Computed values

WAlO4 [C2/m] was studied in PBEsol, where its theoretical E_gap equals 1.08 eV.
Within PET-MAD-S 1.6 (machine-learned potential), NiAs-type MgS [P63/mmc] is found to have a κl,avg (300 K) of 10.62 W/m·K, an in-plane (⊥ c) lattice thermal conductivity at room temperature of 10.04 W/m·K, a lattice thermal conductivity κL along c at room temperature of 11.77 W/m·K and an orientation-averaged phonon thermal conductivity at room temperature for isotopically pure material of 11.26 W/m·K.
trigonal MoZrSe3Te [P3m1, trigonal] (+1% biaxial strain in the (0001) plane) was studied in TPSS, where its electronic DOS in a window of about ±0.2 eV centered on the Fermi energy equals 0.383 states/eV per atom.
Within TM, HgCd5Se2Te4 [P3m1] (remark: doubtful: the gap is so narrow that the bands may be inverted) is found to have a reciprocal of the direction-averaged inverse hole effective mass of 0.137 m₀.
HgCdSe2 [P3m1] was studied in PET-OMAD-S (machine-learned potential), where its wavenumber of the lowest-lying optical phonon at the Brillouin zone centre (negative if imaginary) equals 18.98 1/cm.
orthorhombic Cs3H2F [Immm, orthorhombic] (-0.75% biaxial strain in the (001) plane) was studied in SevenNet-l3i5 (machine-learned potential), where its strain energy per atom equals 0.145 meV atom⁻¹ and its average in-plane normal stress (+ tensile, − compressive) equals -0.098 GPa.
Within LAK, orthorhombic cobalt hafnium zirconium germanide Co4HfZrGe4 [Cmmm, orthorhombic] (remark: doubtful: it includes the strain energy of another functional's geometry) is found to have a ΔHf of -0.23 eV atom⁻¹.
Within PBEsol, triclinic MgRbAsBr5Cl [P1, triclinic] is found to have a polycrystalline transverse sound velocity of 1.347 km/s and a Debye temperature ΘD from the average sound velocity of 139.2 K.
Within TM, cubic Zr-Ta-Ru compound ZrTaRu2 [Fm-3m, cubic] is found to have a ΔHf of -0.47 eV atom⁻¹.
tetragonal zirconium molybdenum nitride ZrMoN [P4/nmm, tetragonal] was studied in MACE-MPA-0 (machine-learned potential) (remark: without LO-TO splitting), where its highest phonon wavenumber at q = 0 (without LO–TO splitting) equals 543 1/cm.
Within PBEsol, KNO2 [Imm2] is found to have a ΔHf of -1.02 eV atom⁻¹. Experiment gives KNO2 (orthorhombic) a formation enthalpy of -369.82 kJ/mol, or -0.95823 eV/atom (298.15 K).
rhombohedral ordered PbS0.75Se0.25 [R3m, rhombohedral] was studied in PET-OMAD-S (machine-learned potential) (remark: doubtful: the cells may differ in a second way, such as a distortion that only some of them made, so their differences needn't come from the stated change), where its atomic volume equals 27.3 Å3/atom.
Within r²SCAN+rVV10, tetragonal barium nickel titanium oxide BaNi2Ti2O7 [I4/mmm, tetragonal] (remark: not the ground state) is found to have a largest single-site spin moment (m_max) of 1.669 μ_B.
orthorhombic MoTi3C2N2 [Cmmm, orthorhombic] was studied in MACE-MPA-0 (machine-learned potential) (remark: without LO-TO splitting), where its highest phonon wavenumber at q = 0 (without LO–TO splitting) equals 697 1/cm.
Within r2SCAN, hexagonal europium palladium copper phosphide Eu2PdCuP2 [P-6m2, hexagonal] (remark: without LO-TO splitting) is found to have a highest phonon wavenumber at q = 0 (without LO–TO splitting) of 320 1/cm.
cubic titanium nitride Ti4N [Pm-3m, cubic] was studied in HISS, where its atomic volume equals 14.1 Å3/atom.
Lu2Cl3I3 [P-6] (on the lattice of La2Cl3I3) was studied in PBEsol, where its one-third of the trace of the high-frequency dielectric tensor equals 4.888, its directionally averaged long-wavelength refractive index equals 2.211 and its linear birefringence (e-ray index minus o-ray index) equals 0.097.
rhombohedral GaSb3Se4Te2 [R3m, rhombohedral] was studied in r²SCAN+rVV10, where its electronic DOS in a window of about ±0.2 eV centered on the Fermi energy equals 0.056 states/eV per atom.
Within r2SCAN, triclinic Hg6S2Te3Se [P1, triclinic] (remark: without LO-TO splitting) is found to have a highest phonon wavenumber at q = 0 (without LO–TO splitting) of 244 1/cm.
tetragonal lithium aluminum iodide LiAlI4 [I-4, tetragonal] (-1.5% biaxial strain in the (100) plane, other dimensions held) was studied in WC, where its strain energy per atom equals 0.929 meV atom⁻¹ and its average in-plane normal stress (+ tensile, − compressive) equals -0.230 GPa.
Within PET-MAD-S 1.6 (machine-learned potential), Sn5Ge3Si2 [Cm] is found to have a bulk modulus B of 53 GPa.
orthorhombic Mg-Y-Cu-Ni compound Mg3Y6Cu2Ni [Cmmm, orthorhombic] was studied in PBEsol, where its atomic volume equals 23.3 Å3/atom.
tetragonal Zr2HfSiO8 [I-42m, tetragonal] was studied in SevenNet-0 (machine-learned potential), where its atomic volume equals 10.9 Å3/atom.
Within PBEsol, monoclinic calcium tantalum oxide CaTa2O6 [C2/m, monoclinic] is found to have a bulk modulus B of 104 GPa.